Computed values

We ran RPBE on r2SCAN geometries on Zr-site Rh in amorphous ZrB₂ (mean over sites) (remark: not checked against measurements; a learned potential made the glass; some hops differ from the host atom's; sites were chosen for an easy hop of the host's atom) and found that its solute–vacancy binding energy for an adjacent Zr vacancy (positive = attraction) is 0.06 eV and its vacancy-hop activation energy relative to Zr self-diffusion (migration barrier difference minus binding energy) is 0.05 eV.

We ran RPBE on r2SCAN geometries on Zr-site Ta in amorphous Ni₅₀Zr₅₀ (mean over sites) (remark: not checked against measurements; a learned potential made the glass; only 1 site gave a value; sites were chosen for an easy hop of the host's atom) and found that its solute–vacancy binding energy for an adjacent Zr vacancy (positive = attraction) is -0.10 eV and its activation barrier for a jump into an adjacent vacant Zr site is 0.62 eV.